Computed values

At the ωB97M-V//ωB97X-D3(BJ) level, the gas-phase protolysis of cyclopentadienylindium(I) with HI to InI + CpH (remark: this method missed its lab check on activation energies) shows a singlet TS enthalpy relative to isolated reactants (T = 298 K) of 46.2 kJ mol⁻¹.

According to PW6B95-D3(BJ)//ωB97X-D3(BJ), Hf(OH)I3 + H2O → Hf(OH)2I2 + HI (gas-phase protonolysis) (remark: the same calculation in ωB97M-V missed its lab check on activation energies) has a singlet TS enthalpy relative to isolated reactants (T = 298 K) of 24.1 kJ mol⁻¹.

According to r2SCAN-D4//ωB97X-D3(BJ) (ωB97X-V for some structures), the gas-phase reaction MoO2(acac)2 + cyclo[NHSiH2NHSiH2] → MoO2(NHSiH2NHSiH2OC(CH3)(CHC(O)(CH3)))(acac) (second reactant: a molecular model of a silazane ring of two Si; surface modeled: silicon nitride; acac: acetylacetonate) (remark: not checked against measurements; another of the model's groups binds in the highest saddle, which may lie too low; a structure keeps a stray imaginary mode; part of the path wasn't followed, so the barrier may be higher) has a singlet TS enthalpy relative to isolated reactants (T = 298 K) of 20.9 kJ mol⁻¹.

At the ωB97M-V//ωB97X-D3(BJ) level, the gas-phase protolysis Ru(MeCp)2 + HCOOH → Ru(HCOO)(MeCp) + MeCpH (MeCpH: 1-methylcyclopentadiene) (remark: this method missed its lab check on activation energies; the saddle lies below the separated products) shows a singlet TS enthalpy relative to isolated reactants (T = 298 K) of 177.2 kJ mol⁻¹.

At the r2SCAN-D4//ωB97X-D3(BJ) level, the gas-phase reaction Nb(N(CH3)2)5 + CH3OH → Nb(N(CH3)2)4(CH3O) + HN(CH3)2 (remark: the same calculation in ωB97M-V missed its lab check on activation energies) shows a singlet TS enthalpy relative to isolated reactants (T = 298 K) of -18.9 kJ mol⁻¹.

At the PBE0-D3(BJ)//ωB97X-D3(BJ) level, the gas-phase protolysis PtF6 + HN(CH3)2 → Pt(N(CH3)2)F5 + HF (remark: the same calculation in ωB97M-V missed its lab check on activation energies; spin-contaminated; strong spin-orbit coupling is left out) shows a singlet TS enthalpy relative to isolated reactants (T = 298 K) of -108.3 kJ mol⁻¹.

According to r2SCAN-D4//ωB97X-D3(BJ), the gas-phase abstraction MoH2(EtCp)2 + CH3 → MoH(EtCp)2 + CH4 (remark: the same calculation in ωB97M-V missed its lab check on activation energies) has an enthalpic barrier at 298 K from infinitely separated reactants along the doublet reaction path of -0.8 kJ mol⁻¹.

According to PW6B95-D3(BJ)//ωB97X-D3(BJ) (ωB97X-V for some structures), the silylation channel of the gas-phase MoOF4 + SiHCl3 reaction leading to MoO(SiCl3)F3 + HF (remark: not checked against measurements) has a singlet TS enthalpy relative to isolated reactants (T = 298 K) of 193.4 kJ mol⁻¹.